| compound | symmetry | system | theory | atomic volume [A^3/atom] |
|---|---|---|---|---|
| BaIrRhO6 | P312 | -1% uniaxial strain along [0001] | DFT (PBEsol) | 15 |